PET-OMat-S (machine-learned potential) gives K3Fe2Cl7 in I4/mmm (remark: without LO-TO splitting) a maximum zone-center phonon frequency (no LO-TO splitting) of 235 cm-1.
rigid-ion Morse (force field) gives TiLi2O3 in C2/m (C2/m ordering, 50% unlike pairs) a relative energy E_rel (reference: C2/c ordering) of 0.251 meV atom⁻¹.
PBEsol gives AlIn2P2Sb in Imm2 a longest In–neighbour distance in the first coordination sphere of 2.755 angstrom.
PBE+D3 predicts that ordered Mg0.75Zn0.25O in Pm-3m (+0.5% uniaxial strain parallel to [110]) has an E_strain of 0.206 meV atom⁻¹ and a uniaxial tensile stress (negative in compression) of 1.342 GPa.
HSE06@PBE predicts that AlGa5As6 in Cm (+1% (001) biaxial strain, out-of-plane dimension fixed) has a theoretical E_g^dir of 1.145 eV.
HSE06@PBE gives AlGa2As3 in P3m1 a theoretical E_g of 1.23 eV.
PBEsol predicts that Ru2ScNaO6 in I-42m has a mean density of states in a window of roughly ±0.2 eV centred on E_F of 0.622 states/eV per atom.
LDA gives B20 AlPt in P2_13 a formation energy from the elements of -1.06 eV per atom. Experimentally, AlPt (P213) has a formation enthalpy of -47.95 kcal/mol (298 K).
PBE predicts that hcp Fe in P63/mmc has a bulk modulus B of 292 GPa. When Fe (bcc, Im-3m) is measured, the bulk modulus is 168.3 GPa.
PBE predicts that Zn8Cd2S8TeSe in Pm has an effective mass of electrons of 0.14 m₀.
vdW-DF-cx predicts that Zn4BeS5 in I-4m2 has a theoretical E_g^dir of 2.349 eV.
PBEsol predicts that In2Ga3AlP6 in P3m1 has a volume per atom of 21.9 A^3/atom.
rev-vdW-DF2 predicts that β-H2CoO2 has a mean density of states in a window of roughly ±0.2 eV centred on E_F of 0.918 states/eV per atom, a spin polarisation in the vicinity of the Fermi level of -99.84 % and a maximum spin magnetic moment on a single atom of 2.612 μB.
PBEsol gives ordered In0.6Al0.4N in Imm2 a theoretical E_g^dir of 0.681 eV. Experiment gives In0.6Al0.4N (alloy, P63mc) an optical gap of 2.3 eV (film, 298 K, apparent gap, high residual carrier concentration, optical transmittance).
PBE predicts that Cu5Ag2Co in P3m1 (-1.5% uniaxial strain parallel to [1-100]) has a net magnetization of 0.20 μB per atom.
r²SCAN gives Fe4B3C3O15 in R3 a maximum spin magnetic moment on a single atom of 4.030 μB.
PBE predicts that MnSi in P213 (on the lattice of MnGe) has a net magnetization of 0.98 μB per atom. Experimentally, unstrained MnSi (B20, P213) has a saturation moment per atom of 0.2 μB (spontaneous moment per Mn; helimagnetic in zero field).
PBE gives HCdOF in P6_3mc (remark: doubtful) a lattice parameter c of 9.366 angstrom.
LDA predicts that Ge3SSeTe in P3m1 has a volume per atom of 22.0 A^3/atom.
LDA gives RbAgF3 in Pm-3m (+1% uniaxial strain along [111], other dimensions held) a frequency of the lowest Γ-point optical mode (negative values denote imaginary frequencies) of 69.75 cm-1.
PBE predicts that Cs6OCl4 in R-3c (-2% biaxial strain in the (0001) plane) has an out-of-plane strain normal to (0001) of 1.151 %.
rev-vdW-DF2 predicts that WTi3SSe7 in P3m1 has a formation energy from the elements of -0.93 eV per atom.
r²SCAN gives LiPtGaCl6 in P-31c a volume per atom of 20.1 A^3/atom.
PBEsol predicts that Ge2ZrTiO6 in I4mm has a length of lattice vector a of 5.384 angstrom, a lattice parameter c of 9.107 angstrom, a mass density of 4.785 g/cm³ and a nearest-neighbor distance averaged over all atoms of 1.945 angstrom.